Calculated properties

DFT-HSE06 run on ferroelectric orthorhombic hafnia, indium-for-hafnium substitution, spin state with total moment 2 μB for defect charge +1 and 1 μB for defect charge 0 (remark: the same atoms are lower as another defect; such energies were too low in their lab check) finished: vertical photoluminescence energy for electron capture at charge +1 = 4.30 eV, vertical optical transition energy for hole ionization at q = +1 = 1.78 eV
harmonic transition-state theory on RPBE//rev-vdW-DF2 run on Ru(acac)2(CO)2* → Ru(CH3C(O)CHC(CH2)O)(acac)(CO)2* + H* step on ruthenium (0001) bearing 12.6 adsorbed Si atoms per nm², 1.59 nm² cell, acac: acetylacetonate (remark: the layer has a lower arrangement that the search missed; the search may have missed a lower arrangement of the layer; DFT didn't follow the whole path; may be too fast, as any rise to the separated fragments isn't counted) finished: log10 of the probability of reaction per surface impingement from the gas at 300 °C = -30.0
r²SCAN+rVV10 run on adsorbate-free Si(001)-(2 × 1), reaction H2O(g) → OH* + H* (dissociative adsorption) at facing atoms of two dimer rows (bare Si and bare Si), cell area 2.36 nm² finished: TS bond length of the new O-Si bond = 1.84 Å, TS bond length of the new H-Si bond = 1.92 Å, TS bond length of the scissile O-H bond = 1.32 Å, lower bound for the imaginary frequency ν‡ at the saddle point = 1388 1/cm
DFT-r2SCAN run on hexagonal gallium nitride, defect pair of a phosphorus-for-nitrogen substitution and interstitial fluorine, spin state with total moment 0 μB for defect charge +1 and 1 μB for defect charge 0 (remark: one charge is never the lowest (negative U); such values missed their lab check) finished: lattice relaxation energy in charge state +1, starting from the relaxed structure of charge state 0 = 1.20 eV
PBEsol at r²SCAN's lattice run on hexagonal lanthana (P-3m1, No. 164), defect pair of an aluminum-for-lanthanum substitution and an aluminum-for-lanthanum substitution, charge 0, Ci but nearly C2h symmetry finished: mean Al–O bond length over 3 bonds for the other of the two Al atoms in the defect = 1.796 Å, average distance between one of the two defect Al atoms and 3 neighboring O atoms = 1.796 Å
r²SCAN+rVV10 run on hydroxylated (010) surface of β-Ga2O3 with terminal and bridging OH densities of 5.8 and 5.8 nm⁻², respectively, reaction O-H* + O-Ga(OH)2* → (O)2Ga(OH)* + H2O (condensation; following O-H* + GaMe3 → O-GaMe2* + CH4 and then O-GaMe2* + H2O → O-GaMe(OH)* + CH4 and then O-GaMe(OH)* + H2O → O-Ga(OH)2* + CH4; the grafted Ga is bonded to one O and one OH of the surface), 1.37 nm² supercell (remark: may be largely strain) finished: d(Ga-O) of the new bond, product = 1.84 Å
PBEsol on r²SCAN geometries run on a-SiO2 with F (reconstructed), one impact of a neutral 50 eV Ar atom, normal incidence, impact line 0.81 Å from a top F atom and 1.47 Å from a Si atom 1.3 Å below the top, slab at 0 K, at peak force on the projectile (remark: not checked against measurements; one trajectory, not a mean; a learned potential made the glass) finished: E_pot − E_pot(slab at rest, projectile at ∞) = 13.34 eV
ωB97M-V//r²SCAN+rVV10 run on RuCp2 adsorbed on 4H-SiC(000-1), with one H on each top C atom, molecular adsorption, coverage 1.02 nm⁻² (remark: not checked against measurements) finished: adsorbate binding energy E_b (more negative = stronger binding) = -0.59 eV
DFT-r2SCAN run on interfacial diffusion of B along the Ti-terminated Cu(111)–TiN(111) coincidence boundary, 4:3 supercell match, relative rotation 30°, with the strain (-2.4% and -2.4%) applied to TiN (remark: this method missed its lab check; an idealized interface) finished: segregation energy, E_seg, with respect to the most stable bulk site in Cu (negative for attraction) = -1.38 eV
RPBE run on Sb at the Σ19 (116)[1-10] symmetric tilt grain boundary in bcc Mo, one solute atom per 0.61 nm² (remark: the same calculation in r2SCAN missed its lab check) finished: lowest segregation energy, referenced to a substitutional site in bulk Mo (negative values favour segregation) = -1.17 eV
DFT-r2SCAN run on wurtzite AlN (P63mc), P on Al's site, net spin 0 μB at charge +2 and 1 μB at charge +1 (remark: one charge is never the lowest (negative U)) finished: offset ΔQ of the potential energy curve minima for charge states +2 and +1 = 1.95 amu^½ Å, maximum displacement of any atom between the q = +2 and q = +1 geometries = 0.25 Å
DFT-HSE06 run on B1 magnesium oxide, nitrogen-for-oxygen substitution, spin state with total moment 0 μB for defect charge +3 and 1 μB for defect charge +2 (remark: it has rearranged away from the named sites; a lower electronic state was found; one charge is never the lowest (negative U); one vibration describes it poorly; such values missed their lab check) finished: Huang-Rhys parameter for charge state +3, from the relaxed geometry of charge state +2 = 28, effective mode energy in charge state +3, one-dimensional +3/+2 configuration coordinate = 72 meV, Huang-Rhys parameter for charge state +2, from the relaxed geometry of charge state +3 = 100, effective mode energy in charge state +2, one-dimensional +3/+2 configuration coordinate = 41 meV